C on O's site near the interface of amorphous SiO2 on amorphous InGaZnO4 (model 2), 6.6 Å into the amorphous InGaZnO4 from interface 1 / HSE06 (remark: one site in one model; one charge is only metastable; the glass itself may hold the carrier; includes a wider rearrangement of the stack; an unsure charge correction; this method missed its lab check) / thermodynamic transition level ε(+4/-2) relative to the valence band maximum of amorphous InGaZnO4: 2.65 eV
O-site N near the a-Al2O3/a-InGaZnO4 interface, 2.7 Å into the amorphous InGaZnO4 from interface 2 / HISS (remark: one site in one model; a metastable level in HSE06; includes a wider rearrangement of the stack; the same calculation in HSE06 missed its lab check) / thermodynamic transition level ε(0/-1) relative to the valence band maximum of amorphous InGaZnO4: 1.89 eV